First-principles data

At the EAM (force field) level, L12 PdNi₃ shows an average volume per atom of 12.0 Å³ per atom.